With DFT-PBEsol, we obtain for BeMgCd₂Te₃Se (Cm) (remark: doubtful) a ⟨ε_∞⟩ of 7.506 and a long-wavelength refractive index n_∞ averaged over polarisation directions of 2.740.

With r2SCAN+SOC, we obtain for the Zr-Hf-Ru compound ZrHfRu₂ (P4/mmm) a DOS within ~0.2 eV of E_F of 0.199 states/eV per atom and an average Fermi velocity of 5.785 10⁵ m/s.